Calculated properties

monoclinic HfTlS₂F(1 0 0) (P2₁/m, #11), 15.0-Å-thick slab by DFT-HSE06 → electron affinity 4.25 eV